Simulation summary

subsurface interstitial O under the Si-terminated ZrSi2(021) surface, axes c < a < b, the most weakly bound atom of an adsorbed layer of 9.8 O atoms/nm² (6 per cell), with the others left on the surface, most stable site up to 2.58 Å deep
functional: rev-vdW-DF2
remark: this method missed its lab check on pure metals; metastable, as a structure with a displaced host atom lies lower
energy relative to adsorbed O: 0.44 eV